Computed values

compound & case & theory & remark & result \\
\hline
c-BN:Si (F-43m) with Si_N on 1.56% of N sites, 1.3×10²¹ cm⁻³ & regular array of uncharged dopant atoms, r2SCAN-optimized cell of the undoped host, site point group 3m, spin-orbit effects omitted & HSE06 on r2SCAN geometries & not checked against measurements; another form is close in energy, and other methods may prefer it; other states lie between the host-like edges & calculated ΔEg on doping (host-like band edges) 0.178 eV; calculated occupied–unoccupied gap of the doped cell on the sampled k-grid 1.177 eV \\
anatase TiO₂ (I41/amd) with a 1.56% Si fraction on the Ti sublattice (4.6×10²⁰ cm⁻³) & periodic charge-neutral doping, pristine r2SCAN lattice constants, SOC not included & TASK on r2SCAN geometries & the same calculation in HSE06 missed its lab check; other states lie between the host-like edges & calculated ΔEg on doping (host-like band edges) 0.008 eV \\
lutetium-doped R3m InGaZnO₄ with a dopant concentration of 1.4×10²¹ cm⁻³ (11.1% of the zinc sites) & crystalline, Ga and Zn in distinct layers, ordered neutral dopants, lattice constants fixed at pristine r2SCAN values, SOC neglected & TASK on r2SCAN geometries & the same calculation in HSE06 missed its lab check & calculated ΔEg on doping (host-like band edges) 0.140 eV \\
Ca-doped GaAs (F-43m, 6.9×10²⁰ cm⁻³, 3.12% of Ga sites substituted) & periodic charge-neutral doping, pristine r2SCAN lattice constants, SOC not included & TASK on r2SCAN geometries & the same calculation in HSE06 missed its lab check & calculated ΔEg on doping (host-like band edges) -0.033 eV \\